First-principles data

formula & symmetry & system & method & remark & net magnetization [μ_B/atom] & expt. \\
\hline
monoclinic AuMnO2 & C2/m, No. 12 & same cell size and shape as AgMnO2 & SCAN & - & 1.00 & - \\
hcp Co & P63/mmc, No. 194 & - & PBEsol+SOC & - & 1.56 & saturation moment per atom 1.716 μB (saturation value at 0 K) \\
MgGd3O & R-3m & - & HISS & - & 0.00 & - \\
Fe3Ir & Pm-3n & - & r2SCAN & - & 2.32 & - \\
orthorhombic MoAu3 & Pmmn, No. 59 & - & AM05 & - & 0.20 & - \\
tetragonal ScZrCoZn & P4mm, No. 99 & +1.5% [001]/[100] shear strain & PBEsol+SOC & - & 0.14 & - \\
VZn3 & Fm-3m & - & HISS & - & 0.63 & - \\
AlNiF6 & R-3 & - & PBEsol & doubtful: two programs disagree under PBEsol & 0.38 & - \\